When orthorhombic CuScZr2 (Pmm2) (at 6 GPa) is calculated with vdW-DF-C09, the density of electronic states g(E) within roughly 0.2 eV on either side of the Fermi level is 1.304 states/eV per atom.

We ran r2SCAN+rVV10 on trigonal NbTiSe3Te (P3m1) (+1.5% biaxial strain in the (0001) plane) (remark: doubtful: the average over energy may be far from the value at the Fermi level itself, and can even change the other way) and found that its density of electronic states g(E) within roughly 0.2 eV on either side of the Fermi level is 0.835 states/eV per atom.

When cubic ZnTiIr2 (Fm-3m) (-2.4% biaxial strain in the (111) plane, other dimensions held) is calculated with GGA-PBE (remark: doubtful), the density of electronic states g(E) within roughly 0.2 eV on either side of the Fermi level is 0.094 states/eV per atom.

When cubic NiAl2 (Fm-3m) is calculated with GGA-PBEsol, the density of electronic states g(E) within roughly 0.2 eV on either side of the Fermi level is 0.429 states/eV per atom and the average vF is 8.975 10⁵ m/s.

When PdH (Fm-3m) (-0.8% biaxial strain in the (001) plane) is calculated with AM05, the density of electronic states g(E) within roughly 0.2 eV on either side of the Fermi level is 0.240 states/eV per atom and the average vF is 7.608 10⁵ m/s.

We ran GGA-PBE on cubic Li2AgSn (Fm-3m) and found that its density of electronic states g(E) within roughly 0.2 eV on either side of the Fermi level is 0.299 states/eV per atom, its average vF is 10.42 10⁵ m/s, its Voigt–Reuss–Hill shear modulus is 17.71 GPa, its Hill-averaged Young's modulus is 46.59 GPa, its elastic stiffness c11 is 47.68 GPa and its elastic stiffness c12 is 39.16 GPa.

We ran GGA-PBE on rocksalt LaAs (-2% biaxial strain in the (001) plane) (remark: doubtful) and found that its density of electronic states g(E) within roughly 0.2 eV on either side of the Fermi level is 0.113 states/eV per atom.

We ran r²SCAN on orthorhombic WMo (Cmme) and found that its density of electronic states g(E) within roughly 0.2 eV on either side of the Fermi level is 0.488 states/eV per atom and its average vF is 7.741 10⁵ m/s.

We ran GGA-PBE on orthorhombic Pt3Ni3Al2 (Pmmm) and found that its density of electronic states g(E) within roughly 0.2 eV on either side of the Fermi level is 0.763 states/eV per atom, its spin polarization near EF is -32.97 % and its maximum atom-resolved spin moment is 0.393 μ_B.

We ran GGA-PBEsol on monoclinic CoPtNi2Si4 (Pm) and found that its density of electronic states g(E) within roughly 0.2 eV on either side of the Fermi level is 0.276 states/eV per atom.

When rhombohedral Ba2C (R-3m) is calculated with r2SCAN+D3(BJ) (remark: doubtful), the density of electronic states g(E) within roughly 0.2 eV on either side of the Fermi level is 0.986 states/eV per atom.

We ran DFT-LDA on Ru3Al (Fm-3m) (at 12 GPa) and found that its density of electronic states g(E) within roughly 0.2 eV on either side of the Fermi level is 1.210 states/eV per atom, its average vF is 1.880 10⁵ m/s and its maximum atom-resolved spin moment is 0.000 μ_B.

When monoclinic HfTi3N4 (C2/m) (-3% biaxial strain in the (100) plane) is calculated with r²SCAN, the density of electronic states g(E) within roughly 0.2 eV on either side of the Fermi level is 0.386 states/eV per atom and the average in-plane normal stress (+ tensile, − compressive) is -17.85 GPa.

When SrCaRu2O6 (I-42m) is calculated with LAK, the density of electronic states g(E) within roughly 0.2 eV on either side of the Fermi level is 0.260 states/eV per atom, the spin polarization near EF is -99.40 % and the maximum atom-resolved spin moment is 1.401 μ_B.

We ran DFT-LDA on CoNi2Si6 (I4/mmm) (+1% biaxial strain in the (110) plane, other dimensions held) and found that its density of electronic states g(E) within roughly 0.2 eV on either side of the Fermi level is 0.179 states/eV per atom.

We ran GGA-PBE on tetragonal HfNiPb5 (P4/mmm) and found that its density of electronic states g(E) within roughly 0.2 eV on either side of the Fermi level is 0.661 states/eV per atom.